Formula & Space group & Method & ΔE_mix vs. F-43m ZnTe and F-43m ZnSe [meV/atom] \\
\hline
ordered ZnTe0.5Se0.5 & P-4m2 & DFT-PBE & 21.99 \\